An N atom (in C4H12NSi; bonded to 2 C and Si; accepting an H bond from O) of the adsorbed product of the step O-H* + SiMe2(NMe2)2 → O-SiMe2(NMe2)* + HNMe2 on (101)-oriented α-cristobalite SiO₂ with a single-silanol surface concentration of 4.9 × 10¹⁴ cm⁻² (adsorbed at a surface density of 0.61 × 10¹⁴ per cm²) was studied in HSE06 ΔSCF on r²SCAN+rVV10 geometries (remark: not checked against measurements; the product may have lower forms), where its N 1s photoemission peak shift on the binding-energy scale, taking N coordinated to 2 C and one Si in vapor-phase SiMe2(NMe2)2 as zero equals 0.93 eV.